dilithium oxide (Li2O) (#225), (1 1 1) slab, 16.0-Å-thick slab / PBEsol / electron affinity: 1.0 eV
PdPb4 (#68), (1 1 0) slab, 5.9-Å-thick slab / PET-MAD-S 1.6 (machine-learned potential) / surface energy σ: 0.3 J/m²
matlockite-type SrFCl, O_F defect, x_O = 12.5% / vdW-DF-C09 / calculated largest energy gap near the Fermi level: 5.364 eV / calculated ε(lowest unoccupied) − ε(highest occupied): 0.116 eV
ordered Ga0.5Al0.5P (#26), (0 1 0) slab, 13.3-Å-thick slab / PBEsol / mean nearest-neighbour distance: 2.332 Å / slab thickness d between the centres of the outermost atoms: 11.55 Å / shortest nearest-neighbor distance: 2.265 Å
Si3C2 (R-3m), neutral C vacancy (site 2 of 2), 40-atom cell / GFN1-xTB (tight binding) / near-Fermi-level density of states (DOS, window half-width ≈ 0.4 eV): 0.238 states/eV per atom
ordered Ge0.5Si0.5O2 (#65), (1 0 0) slab, 12.3-Å-thick slab / PBEsol / electron affinity: 5.1 eV
PdNi3GeSi (#11), (0 1 0) slab, 7.5-Å-thick slab / LDA / near-Fermi-level density of states (DOS, window half-width ≈ 0.2 eV): 0.560 states/eV per atom
ordered W0.5Mo0.5Ge0.5Si1.5 (#11), neutral V_Si defect (next to 2 Ge, 2 Mo, 3 Si and 3 W), vs. pure elements, 24 atoms/cell / PBE / defect formation enthalpy ΔH_f: 2.4 eV
Sn4Se5S3 (Cm), sheet, 3 layers / PBE+D3(BJ) (remark: doubtful) / average electron effective mass: 0.37 m_0
rock-salt ScC (Fm-3m), (001) surface, 4.6 Å film / r²SCAN / near-Fermi-level density of states (DOS, window half-width ≈ 0.2 eV): 1.176 states/eV per atom
MoFeGa2Ge2 (P-4m2) / AM05 / calculated bandgap: 0.0 eV
TiCr2Si6 (C222) / MACE-MPA-0 (machine-learned potential) / volume: 13 A^3/atom
Zn2SiO4 (I-42d), neutral Zn-on-Si antisite, 28-atom cell / PBE+D3 / total magnetic moment per cell: 2 μB / largest atomic spin magnetic moment: 0.372 μB
AuSn2 (#225), (1 1 1) slab, 3.9-Å-thick slab / revPBE / vacuum work function: 4.0 eV
3R-molybdenum(IV) telluride, 2D form, number of layers: 2 / rev-vdW-DF2 / mean nearest-neighbour distance: 2.730 Å / thickness between the outermost atoms: 10.69 Å / mean interlayer distance: 7.060 Å
hexagonal nickel monoselenide (#194), (10-10) slab, 6.3-Å-thick slab / LDA / near-Fermi-level density of states (DOS, window half-width ≈ 0.2 eV): 0.694 states/eV per atom
iron thiophosphate (FePS3), neutral V_P defect in a sheet, 30-atom supercell / LDA / electron affinity: 4.9 eV
Hf2Zr3Pb (#187) / PBEsol / near-Fermi-level density of states (DOS, window half-width ≈ 0.4 eV): 0.885 states/eV per atom
ordered Hf0.5Ti0.5O2 (#13) / HSE06 / calculated bandgap: 4.8 eV; vs measured: Hf0.5Ti0.5O2 (orthorhombic, Pbcn): optical gap 3.42 eV (film, as deposited, indirect allowed transition, XPS Hf:Ti 0.48:0.52, optical absorption)
Ru2Rh (Cmcm), (001) surface, 10.7 Å film / PET-OMat-S (machine-learned potential) / surface energy σ: 2.5 J/m²
L12 Co3Al, (1 1 1) slab, 8.1-Å-thick slab / PBEsol / vacuum work function: 4.9 eV
MnFe3 (#123) / PBEsol / near-Fermi-level density of states (DOS, window half-width ≈ 0.4 eV): 1.082 states/eV per atom / spin polarization near the Fermi level: 40.33 % / largest atomic spin magnetic moment: 2.301 μB
alpha-cristobalite-like CO2 (P41212) / B3LYP / calculated bandgap: 9.2 eV
SiNb2N3 (#164), (10-10) slab, 9.9-Å-thick slab / PBE / surface energy σ: 1.0 J/m²